Computed values

## SnSi2O6 (space group C222), P2 order with 33% unlike pairs
rigid-ion Morse (force field) results
remark: doubtful: a label or description may not fit the structure that was computed
ΔE relative to the C222 ordered structure (67% unlike pairs): 30.70 meV/atom